We ran r2SCAN on CaMg2FeH8 (P-3m1) and found that its volume per atom is 9 Å3/atom.
We ran r2SCAN on Ba1 Cs2 Nb2 O7 (No. 12) and found that its E_above_hull is 0.0 meV per atom, its cohesive energy E_c is 5.85 eV per atom and its crystal density is 5.81 g cm⁻³.